{"formula": "C20H20Cl2N2O4", "sg": "P-1, no. 2", "xc": "r2SCAN+rVV10", "heat of formation [eV per atom]": -0.22}
{"formula": "CaRhAs", "sg": "P-62m", "xc": "DFT (r2SCAN)", "Vzz(Ca) [×10²¹ V/m²]": -0.88, "EFG asymmetry (Ca)": 0.66, "Ca NQCC (absolute value) [MHz]": 0.871, "highest Ca NQR frequency [MHz]": 0.178, "Vzz(Rh) [×10²¹ V/m²]": -2.65, "EFG asymmetry (Rh)": 0.31}
{"formula": "Y2NiZn", "sg": "P21/m, no. 11", "xc": "DFT (r2SCAN)", "heat of formation [eV per atom]": -0.35}
{"formula": "Sc6VTe2", "sg": "P-62m", "xc": "DFT (r2SCAN)", "calculated electronic band gap [eV]": 0.00}
{"formula": "FeSc2TiO6", "sg": "P1, no. 1", "xc": "hybrid DFT (HSE06)", "calculated smallest direct gap [eV]": 2.63}
{"formula": "Nb2WCo9", "sg": "P4/mmm, no. 123", "xc": "DFT (r2SCAN)", "L* value": 85, "a* value": 0.00, "CIE b*": -1, "chroma in the CIE L*a*b* colour space": 1}
{"formula": "Y4GaSiN", "sg": "Cmcm, no. 63", "xc": "DFT (r2SCAN)", "Vzz(Ga) [×10²¹ V/m²]": -3.16, "EFG asymmetry (Ga)": 0.04, "Ga NQCC (absolute value) [MHz]": 13.1, "highest Ga NQR frequency [MHz]": 6.54, "Vzz(Si) [×10²¹ V/m²]": -2.22, "EFG asymmetry (Si)": 0.01}
{"formula": "BaMg3Pt", "sg": "Pm-3m", "xc": "DFT (r2SCAN)", "average partial charge on barium by Bader partitioning [e]": 0.98, "average partial charge on magnesium by Bader partitioning [e]": 1.22, "average partial charge on platinum by Bader partitioning [e]": -4.65}
{"formula": "NiTcO2", "sg": "C2/m", "xc": "r2SCAN+U", "plasma frequency [eV]": 2.75, "vF,rms [×10⁵ m/s]": 3.97, "product of electrical resistivity ρ and carrier mean free path λ [×10⁻¹⁶ Ω m²]": 27.9, "minimum plasma energy ħω_p [eV]": 0.70, "maximum plasma frequency [eV]": 3.58, "resistivity scaling figure of merit ρλ for the best axis [×10⁻¹⁶ Ω m²]": 18.0}
{"formula": "KCuFeS2", "sg": "I-4m2, no. 119", "xc": "DFT (r2SCAN)", "occupation n_3p per S atom": 5.1, "band center ε_3p − E_VBM of occupied S states [eV]": -4.53}
{"formula": "PbMnIrO6", "sg": "P-31c, no. 163", "xc": "r2SCAN+U", "net magnetization [μB per atom]": 0.00}
{"formula": "Mn3FePd12", "sg": "P4/mmm", "xc": "DFT (r2SCAN)", "density of electronic states at εF [per eV per atom]": 0.76}
{"formula": "NiCu4Zn4", "sg": "I4/mmm", "xc": "DFT (r2SCAN)", "heat of formation [eV per atom]": -0.09}
{"formula": "Ca3Ga2Sn4", "sg": "C2/m, no. 12", "xc": "DFT (r2SCAN)", "remark": "metallic, and in good metals electrons carry most of the heat", "Pugh's ratio B/G": 2.42, "longitudinal acoustic velocity [km s⁻¹]": 3.68, "shear wave velocity [km s⁻¹]": 1.90, "average speed of sound [km s⁻¹]": 2.13, "Debye temp. [K]": 211, "minimum phonon thermal conductivity [W/mK]": 0.46}
{"formula": "Y4In2O", "sg": "I4/mmm, no. 139", "xc": "DFT (r2SCAN)", "occupation n_2p per O atom": 4.9, "band center ε_2p − EF of occupied O states [eV]": -6.13}
{"formula": "Cs2AuVS4", "sg": "Fddd, no. 70", "xc": "r2SCAN+rVV10", "splitting of the top two valence bands [eV]": 0.11}
{"formula": "Sc3Zr3NiTe2", "sg": "P-62m", "xc": "DFT (r2SCAN)", "product of resistivity and electron mean free path along the least favourable axis [×10⁻¹⁶ Ω m²]": 95.2}
{"formula": "C14 TiCr2", "sg": "P63/mmc, no. 194", "xc": "DFT (r2SCAN)", "Vzz(Ti) [×10²¹ V/m²]": 0.69, "EFG asymmetry (Ti)": 0.00, "Ti NQCC (absolute value) [MHz]": 4.10, "highest Ti NQR frequency [MHz]": 0.880}
{"formula": "Nb5Cr", "sg": "Cmmm", "xc": "DFT (r2SCAN)", "second-order elastic constant C44 [GPa]": 36.0, "second-order elastic constant C55 [GPa]": 45.9, "second-order elastic constant C66 [GPa]": 67.0}
{"formula": "Ti3Nb2In2", "sg": "C2/m, no. 12", "xc": "DFT (r2SCAN)", "magnetic polarization J [T]": 0.049, "electron spin polarisation at εF [%]": 4}
{"formula": "ordered Sr0.5Ca0.5TiN2", "sg": "P4mm, no. 99", "xc": "DFT (r2SCAN)", "splitting of the top two valence bands [eV]": 0.00}
{"formula": "Ni2Cu3", "sg": "R-3m, no. 166", "xc": "DFT (r2SCAN)", "calculated electronic band gap [eV]": 0.00}
{"formula": "CaZr2S4", "sg": "Cmcm, no. 63", "xc": "DFT (r2SCAN)", "Re εr at 633 nm wavelength": 6.5, "imaginary permittivity ε″ at 633 nm": 6.8}
{"formula": "KFeBr3", "sg": "Pnma, no. 62", "xc": "r2SCAN+U+rVV10", "rate of change of the band gap with pressure [meV/GPa]": -42.4, "calculated ∂Eg/∂(ln V) [eV]": 1.06, "calculated slope of the minimum direct gap vs. ln(V/V0) [eV]": 0.73, "d ln μ/d ln V of the magnetic moment μ": 0.01, "inverse volume compressibility [GPa]": 25.0}